amorphous InGaZnO₄ surface at a coverage of 6.9 OH per nm², Si atom (bonded to 3 Cl and Si) of intact adsorbed Si2Cl6, surface concentration Γ = 0.86 nm⁻²
functional: r2SCAN on r2SCAN+rVV10 geometries
remark: one small patch, and a learned potential made the glass; the surface is metastable, as it has a lower form; at best metastable, as a reacted form is lower; a bond of the surface opens
Bader atomic charge q(Si) in the electronic ground state: 1.74 e
atoms-in-molecules (AIM) charge on Si with the core vacancy present and its charge counted: 1.30 e
change in adsorbate Bader electron population from the ground state to the core-hole state (overestimates electron transfer): 0.19

amorphous SiO2 with 4.1 OH per nm², intact adsorbed 3-hexyne, coverage 0.69 per nm²
functional: r2SCAN on r2SCAN+rVV10 geometries
remark: one small patch, and a learned potential made the glass; the surface is metastable, as it has a lower form
ΔE_vac relative to the adsorbate-free surface: -0.22 eV